First-principles data

With DFT (PBEsol), we obtain for calcite-type GaBO3 (R-3c, No. 167) a calculated smallest valence-to-conduction band gap at the same k-point of 4.160 eV.

With MACE-MPA-0 (machine-learned potential), we obtain for Cu (-0.8% biaxial strain in the (001) plane) an elastic strain energy of 0.512 meV atom⁻¹ and a direction-averaged in-plane stress σip (positive for tension) of -0.882 GPa.

Calculations on B2AsSb (P-4m2, No. 115) (at 12 GPa) with DFT-LDA yield a calculated smallest valence-to-conduction band gap at the same k-point of 0.828 eV.

Calculations on ordered AlP0.5As0.5 (P3m1, No. 156) (+1.2% biaxial strain in the (0001) plane) with HSE06 hybrid DFT yield a calculated Eg of 2.4 eV.